DFT results

monoclinic SnZrSi2SO7 [Cm, No. 8]; MACE-MPA-0 (machine-learned potential); formation energy referenced to the Cm phases of Zr2Si2SO7 and Sn2Si2SO7: -14.71 meV per atom
monoclinic SnZr3Si4S2O14 [Pm, No. 6]; DFT (PBE); formation energy referenced to the Cm phases of Zr2Si2SO7 and Sn2Si2SO7: -12.60 meV per atom